Simulation summary

| Compound | System | Method | Remark | Vibrational frequency of H in the fixed host (lowest of three modes) [cm⁻¹] | Vibrational frequency of H in the fixed host (middle of three modes) [cm⁻¹] | Vibrational frequency of H in the fixed host (highest of three modes) [cm⁻¹] |
|---|---|---|---|---|---|---|
| excess hydrogen atom in a-Ta$_{50}$C$_{25}$N$_{25}$ | in one cell, at the most stable site, with nearby atoms Ta 1.91, Ta 2.01, Ta 2.02 Å away | r2SCAN | a learned potential made the glass | 901 | 1156 | 1471 |